First-principles data

1. α-aluminium oxide, Ca–Ge complex (Ca_{Al}–Ge_{Al}), charge 0: r2SCAN (remark: such values missed their lab check, which had only other elements) initial-state Al 2p core-level binding-energy shift relative to the perfect crystal, averaged over 2 atoms 2.9 Å from the defect center -0.04 eV, initial-state Al 2p core-level binding-energy shift relative to the perfect crystal, averaged over 3 atoms 3.0 Å from the defect center 0.01 eV
2. w-aluminum nitride, Li–Ti complex (Li_{Al}–Ti_{Al}), charge -1: r2SCAN (remark: such values missed their lab check, which had only other elements) initial-state Al 2p core-level binding-energy shift relative to the perfect crystal, averaged over 2 atoms 2.7 Å from the defect center -0.64 eV, initial-state Al 2p core-level binding-energy shift relative to the perfect crystal, averaged over 2 atoms 3.4 Å from the defect center -0.81 eV, Al 2p XPS binding energy shift from the pristine host (initial-state approximation, one atom 3.7 Å away from the defect center) -0.62 eV, initial-state Al 2p core-level binding-energy shift relative to the perfect crystal, averaged over 2 atoms 4.1 Å from the defect center -0.82 eV, initial-state Al 2p core-level binding-energy shift relative to the perfect crystal, averaged over 2 atoms 4.3 Å from the defect center -0.78 eV